Pca2₁ Hf₀.₅Zr₀.₅O₂ with Mg on 3.12% and Ta on 6.25% of the cation sites, zero external stress, single Zr₁₅Hf₁₄Ta₂MgO₆₄ SQS cell, concerted ferroelectric switching by O migration across the cation layers via Pbcm
functional: HSE06 on r2SCAN+rVV10 geometries
computed band gap (at the transition state): 5.21 eV

monoclinic HfO₂, (Ti_Hf–Y_Hf) defect complex, charge 0, spin 1/2, about C1 symmetry, nucleus: O with 3 Hf at 2.04 to 2.15 Å, 2.69 Å from the atom with the most spin
functional: HSE06 hybrid DFT
remark: a lower, rearranged state exists
isotropic ¹⁷O hyperfine coupling a: -4.73 MHz
axial ¹⁷O hyperfine coupling b (A∥ = a + 2b): -5.72 MHz
quadrupole coupling eQVzz/h of ¹⁷O: -0.59 MHz
field-gradient asymmetry η: 0.84
net spin on the atom (in its Voronoi cell): 0.031 electrons
net s spin on the atom (in its PAW sphere): 0.001 electrons